First-principles data

We ran N12 on the (100) surface of Zr2Al3 [Fdd2] (9.6 Å film) and found that its electronic density of states near the Fermi level (within about 0.2 eV) is 0.739 states/eV per atom. When the Y_Ta defect in A15 Ta3Au (1/24 substitution) is calculated with MACE-MPA-0 (machine-learned potential), the substitution energy E_sub is 0.64 eV. When the Cu_i^0 defect in RuPt2CuAl2 [No. 115] (24-atom supercell, referenced to the pure elements) is calculated with PBEsol (remark: doubtful: a reported test of magnetic order or of stability may not show what is said of it), the E_form is -1.24 eV. We ran HSE06 on the (110) surface of Mg3TaPd4 [No. 123] (8.3-Å-thick slab) (remark: doubtful: it includes the strain energy of another functional's geometry) and found that its surface energy is 1.40 J m⁻².